Computed values

r2SCAN gives SrAgGe2 (Pnma, no. 62) an abs. cross section per particle volume (small sphere in water, 400–700 nm) of 12 μm²/μm³ and an abs. cross section per particle volume (small sphere in water, 700–1350 nm) of 7.0 μm²/μm³.
r2SCAN gives HfVCr (Imma) a L* of 82, a CIELAB a* of 2, a b* (CIELAB color) of 5 and a C* of 5.
r2SCAN+rVV10 predicts that C18H9Cl2F3N4O (P21) has an energy above the hull (EAH) of 335 meV per atom, an energy of cohesion of 5.24 eV/atom and a ρ of 1.68 g/cm3.
r2SCAN predicts that Pd7InAs2Te2 (I4/mmm, no. 139) has a Pd 4d electron count per atom (filled states) of 9.2, a Pd 4d-band center vs. EF (occupied states) of -3.21 eV, an In 5s electron count per atom (filled states) of 1.2, an In 5s-band center vs. EF (occupied states) of -5.91 eV, an In 5p electron count per atom (filled states) of 2.0 and an In 5p-band center vs. EF (occupied states) of -3.70 eV.